SrRa₃S₄ (space group #65) by PET-MAD-S 1.6 (machine-learned potential) -> frequency of the lowest Γ-point optical mode (negative values denote imaginary frequencies) 54.68 cm-1
Bi₂SnZnK₂ (space group #156) by PET-MAD-S 1.6 (machine-learned potential) -> frequency of the lowest Γ-point optical mode (negative values denote imaginary frequencies) 22.02 cm-1
Mg2SnGeAs4 (space group I-4) by r²SCAN -> frequency of the lowest Γ-point optical mode (negative values denote imaginary frequencies) 71.82 cm-1
AgSeO₃ (space group #11) by r²SCAN -> frequency of the lowest Γ-point optical mode (negative values denote imaginary frequencies) -72.31 cm-1
AlYN₂ (space group #10) by PET-MAD-S 1.6 (machine-learned potential) -> frequency of the lowest Γ-point optical mode (negative values denote imaginary frequencies) -298.1 cm-1
BiBa₂Rb₂Sb (space group #115) by PBE0 -> frequency of the lowest Γ-point optical mode (negative values denote imaginary frequencies) 25.48 cm-1
Zn₃Cd₂S₃Te₂ (space group #160) by r²SCAN -> frequency of the lowest Γ-point optical mode (negative values denote imaginary frequencies) 25.75 cm-1, average lattice thermal conductivity at 300 K 3.319 W m-1 K-1, phonon thermal conductivity perpendicular to the c-axis at 300 K 3.889 W m-1 K-1, Tr(κL)/3 at 300 K with zero isotopic mass variance 3.377 W m-1 K-1
NaFr₂H₃ (space group #139) by r²SCAN -> frequency of the lowest Γ-point optical mode (negative values denote imaginary frequencies) -301.0 cm-1, mean clamped-ion dielectric constant 3.277, mean long-wavelength refractive index 1.810, birefringence (ne − no) 0.013
Mg₂Cd₃SSe₄ (space group #160) by r²SCAN -> frequency of the lowest Γ-point optical mode (negative values denote imaginary frequencies) 27.07 cm-1
SnAg₅ (space group #155), +3.6% biaxial strain in the (10-10) plane, other dimensions held by PET-OMAD-S (machine-learned potential) -> frequency of the lowest Γ-point optical mode (negative values denote imaginary frequencies) 61.46 cm-1
AuTiSc₂C (space group #123), at 4 GPa by r²SCAN -> frequency of the lowest Γ-point optical mode (negative values denote imaginary frequencies) 94.81 cm-1
MgZnPb2Br8 (space group C2/m) by HSE06+D3(BJ) -> frequency of the lowest Γ-point optical mode (negative values denote imaginary frequencies) 29.73 cm-1